Simulation summary

Within HSE03, the (110) face of monoclinic Sr2Nb2O7 (strontium pyroniobate) [C2/m] (5.6 Å thick) (remark: doubtful: it includes the strain energy of another functional's geometry) is found to have a surface energy of 0.56 J/m2.

Within HSE06, chlorine incorporated on the selenium sublattice (Cl_Se) (site 1 of 3) in orthorhombic Ag3BiSe4 [Pmn21] (substitution level 1/16) is found to have an average DOS within approximately ±0.4 eV of the Fermi level of 0.300 states/eV per atom.